{"compound": "bismuth selenide BiSe2", "space_group": "P-3m1", "method": "rev-vdW-DF2", "magnetic moment [μ_B/atom]": 0.0}
{"compound": "thallium cadmium oxide Tl2CdO2", "space_group": "R-3m", "method": "DFT-r2SCAN", "atomic volume [Å3/atom]": 20}